Q: What does LDA give for β′-MoO3 (remark: doubtful: it includes the strain energy of another functional's geometry)?
A: The E_f is -2.31 eV/atom.
Experiment gives MoO3 (Pnma) a formation enthalpy of -180 kcal/mol.

Task: estimate the HSE06 result for monoclinic Sc2Mn2Ga2C (100) [C2/m] (t_film = 8.7 Å) (remark: doubtful).
Answer: E_vac − EF 3.96 eV

Q: What does HSE06 give for Sn substituting for V (4-fold site) in K3V5O14 [P31m] (1 in 10)?
A: The theoretical largest eigenvalue gap in the neighborhood of the Fermi level is 2.497 eV, the net spin magnetization integrated over the cell is 1 μB and the maximum spin magnetic moment on a single atom is 0.274 μB.

Task: estimate the PBEsol result for orthorhombic TiCu4 (100) [Pnma] (t_film = 4.5 Å).
Answer: E_vac − EF 4.72 eV

Q: What does LDA give for a neutral vacancy on the Mo sublattice in hexagonal ZrMo2N3 [P63/mcm] (36 atoms/cell)?
A: The near-Fermi-level density of states (DOS, window half-width ≈ 0.4 eV) is 0.400 states/eV per atom.

Q: What does PBEsol give for monoclinic Sc3TiNiPd3 [C2/c]?
A: The volumetric mass density is 7.080 g/cm^3, the avg. NN distance rNN is 2.697 Å, the unit cell dimension a is 6.483 Å, the unit-cell parameter b is 12.76 Å, the c-axis length is 6.362 Å and the angle between the a and c axes of the conventional cell is 90.74 deg.

Q: What does r2SCAN give for a neutral vacancy on the Ta sublattice (next to 8 Ta) in tetragonal Ta3W [P4/mmm] (32 atoms/cell)?
A: The near-Fermi-level density of states (DOS, window half-width ≈ 0.4 eV) is 0.990 states/eV per atom.

Q: What does PBEsol give for the (100) surface of WZnAl2 [I-4m2] (9.2 Å film)?
A: The near-Fermi-level density of states (DOS, window half-width ≈ 0.2 eV) is 0.555 states/eV per atom.